DFT results

Ta11Nb (Cmmm), Pb substituting for Ta (site 2 of 5), 3.03% Pb
functional: PBEsol
mean density of states in a window of roughly ±0.4 eV centred on EF: 1.151 states/eV per atom

Ti3RhZn2(110) surface (P4mm), t_film = 4.4 Å
functional: r²SCAN
E_surf: 1.81 J m⁻²

Ca4Cu6AlInSn8 (I-42m)
functional: PBEsol
atomic volume: 21.5 Å^3/atom

SrTeO4 (strontium tellurate) (C2/c)
functional: N12
remark: doubtful
hole conductivity effective mass (directional harmonic mean): 2.714 m_0

ordered Rb0.8K0.2F (I4/mmm)
functional: HISS+SOC
me*: 0.50 m_0

Rb2LiCoCl6 (P-3m1)
functional: vdW-DF3-opt2
calculated VBM–CBM gap: 1.28 eV

NbPdGe (P-62m), neutral V_Nb, 27-atom simulation cell
functional: LDA
mean density of states in a window of roughly ±0.4 eV centred on EF: 0.656 states/eV per atom

ScZrTiNbC4 (Imma)
functional: mBEEF
mean density of states in a window of roughly ±0.4 eV centred on EF: 0.164 states/eV per atom

Ba3Mg2Zn (P4/mmm), Cd_Zn, 1 in every 4 substituted
functional: M11-L
mean density of states in a window of roughly ±0.4 eV centred on EF: 1.154 states/eV per atom

TaWC2 (P-6m2)
functional: HSEsol
mean density of states in a window of roughly ±0.2 eV centred on EF: 0.347 states/eV per atom

Pd2AuCu3 (P4/mmm), (110) surface, 8.6 Å film
functional: r²SCAN
workfunction: 4.98 eV

CeRuSn(010) surface (C2/m), t_film = 7.1 Å
functional: HSE06
mean density of states in a window of roughly ±0.2 eV centred on EF: 0.606 states/eV per atom

TiFeH (Pmma)
functional: AM05
mean density of states in a window of roughly ±0.4 eV centred on EF: 0.639 states/eV per atom

La4AuAg2Ga(10-10) surface (R-3m), t_film = 7.6 Å
functional: HSE06
remark: doubtful: it includes the strain energy of another functional's geometry
E_surf: 0.91 J m⁻²

AgAsO3 (R-3), neutral Ag_As, supercell size: 30 atoms, reference: pure elements
functional: HSE06
remark: doubtful: it includes the strain energy of another functional's geometry
ΔEf: 7.44 eV

MoAlSb (I4mm)
functional: HSE06
remark: doubtful: it includes the strain energy of another functional's geometry
heat of formation: -0.22 eV/atom

La2CuSi2(010) surface (C2/m), t_film = 6.3 Å
functional: HSE06
calculated VBM–CBM gap: 0.00 eV

In5GaAs5Sb (Cm), neutral Li interstitial, 36-atom cell, from the pure elements
functional: HSE06
remark: doubtful: it includes the strain energy of another functional's geometry
ΔEf: 0.24 eV

ordered GaP0.5As0.25Sb0.25 (P2221), Ge_P (site 1 of 2), 1 in every 8 substituted
functional: r²SCAN
remark: doubtful
calculated largest gap near EF: 0.496 eV

B3 beryllium selenide, Bi_Be, 1 in every 27 substituted
functional: PBEsol
remark: doubtful
total spin moment ms of the cell: 0.249 Bohr magnetons
largest atomic spin magnetic moment: 0.045 Bohr magnetons

MnNi2Al3(110) surface (P4/mmm), t_film = 4.0 Å
functional: r²SCAN
remark: doubtful: it includes the strain energy of another functional's geometry
E_surf: 1.74 J m⁻²

NbWS3Te (Pm), neutral Nb vacancy, 36-atom cell, from the pure elements
functional: HSE06+D3(BJ)
remark: doubtful: it includes the strain energy of another functional's geometry
ΔEf: 6.81 eV

SrMgCu10 (Pmmm), neutral V_Cu (site 5 of 5), 24-atom simulation cell
functional: r²SCAN
mean density of states in a window of roughly ±0.4 eV centred on EF: 0.321 states/eV per atom

La9In3N2 (P-3m1)
functional: HSE06
mean density of states in a window of roughly ±0.4 eV centred on EF: 0.596 states/eV per atom

ordered Pb3CdTe0.5S0.5Se3 (I4mm)
functional: WC
mean density of states in a window of roughly ±0.4 eV centred on EF: 0.082 states/eV per atom

WMo2AlN4 (P3m1)
functional: r²SCAN
heat of formation: -0.49 eV/atom

Ti8C3N2(110) surface (C2/m), t_film = 15.4 Å
functional: LDA
mean density of states in a window of roughly ±0.2 eV centred on EF: 0.745 states/eV per atom

LaRhGe(110) surface (I41md), t_film = 4.6 Å
functional: BEEF-vdW
workfunction: 3.29 eV

Ag3Cu (P4/nmm), (100) surface, 4.3 Å film
functional: r2SCAN+D3(BJ)-ATM
remark: doubtful
workfunction: 4.22 eV

Ti6PdAu (Pm-3), Pt substituting for Pd, 1 in 4
functional: r2SCAN+SOC
substitution energy E_sub: -1.44 eV

TaWMo14 (P4/mmm), neutral V_Mo (site 1 of 5), supercell size: 32 atoms, reference: pure elements
functional: r2SCAN+SOC
remark: doubtful: it includes the strain energy of another functional's geometry
ΔEf: 3.59 eV

Sc5ZrRh6 (Cmmm), (010) surface, 13.5 Å film
functional: HSE06
remark: doubtful: it includes the strain energy of another functional's geometry
E_surf: 1.70 J m⁻²